1. hexagonal CaNi<sub>3</sub>Al<sub>2</sub> (space group P6/mmm, no. 191), external pressure of 4 GPa: LAK (remark: doubtful) density of states within about 0.2 eV of the Fermi level 0.379 states/eV per atom
2. tetragonal Ag<sub>5</sub>Al (space group P4/mmm, no. 123), uniaxial strain ∥ [100]: -0.75%: HSE06 hybrid DFT lowest optical phonon at the zone centre (negative if imaginary) 56.77 cm⁻¹
3. orthorhombic MgCd<sub>3</sub>S<sub>2</sub>Te<sub>2</sub> (space group Amm2, no. 38): HLE16 (remark: doubtful) hole mass (harmonic mean over directions) 0.514 m_e
4. hexagonal YPd<sub>2</sub>Al<sub>3</sub> (space group P6/mmm, no. 191), (10-10)-plane biaxial strain: +3%, cell clamped out of plane: PET-OMat-S (machine-learned potential) energy relative to the unstrained cell 24.94 meV/atom, mean in-plane stress, positive in tension 6.990 GPa
5. Mn3Sn (space group P4mm): DFT-LDA density of states within about 0.4 eV of the Fermi level 1.050 states/eV per atom, largest spin moment on one atom 1.940 μB [measured: Mn3Sn (phase not stated): ordered moment 3 μB (for Mn, approximate, non-collinear 120 degree order)]
6. orthorhombic TiSnO<sub>4</sub> (space group Cmmm, no. 65): PET-OMat-S (machine-learned potential) highest zone-centre vibration of the computed cell 734.1 cm⁻¹
7. orthorhombic Ba<sub>2</sub>GeSe<sub>4</sub> (space group Ama2, no. 40), -0.8% biaxial strain parallel to (001): HSE06 hybrid DFT theoretical smallest direct gap 2.889 eV
8. tetragonal Ti<sub>4</sub>Zn (space group I4/mmm, no. 139), +1.2% biaxial strain parallel to (100): HSE06 hybrid DFT (remark: without LO-TO splitting) top optical phonon 266 cm⁻¹
9. CdAlSbTe (space group Cm): PET-MAD-S 1.6 (machine-learned potential) volume 32.1 Å³ per atom
10. bixbyite indium sesquioxide (space group Ia-3, no. 206), +1.2% biaxial strain parallel to (001): PET-OMAD-S+D3(BJ) (machine-learned potential) energy relative to the unstrained cell 2.702 meV/atom, mean in-plane stress, positive in tension 2.772 GPa
11. Ni4Zn3Al (space group I4/mmm): DFT (PBEsol) bulk modulus 173 GPa
12. trigonal copper indium disulfide (CuInS<sub>2</sub>) (space group P3m1, no. 156): HSE06 hybrid DFT theoretical band gap 0.00 eV [measured: CuInS2 (chalcopyrite, I-42d): band gap 1.5 eV]